DFT results

gaseous IrBr2, name: iridium dibromide; B2GP-PLYP-D3(BJ)//ωB97X-D3(BJ) (remark: not checked against measurements; a ground state's spin is unsure); adiabatic ionization energy: 9.51 eV
gaseous Si(O)HMe, name: hydrido(methyl)oxosilicon; B2GP-PLYP-D3(BJ)//ωB97X-D3(BJ) (remark: not checked against measurements; the ion is at best metastable); adiabatic ionization energy: 9.98 eV
gaseous SiOBr2, name: dibromooxosilicon; r²SCAN-D4//ωB97X-D3(BJ); adiabatic ionization energy: 10.17 eV
gaseous RuO2H, name: hydridodioxoruthenium; CCSD(T)//ωB97X-D3(BJ) (remark: not checked against measurements); adiabatic ionization energy (the cation is rearranged): 9.18 eV; vertical electron affinity: 2.55 eV; adiabatic electron affinity: 2.89 eV; anion vertical detachment energy: 2.84 eV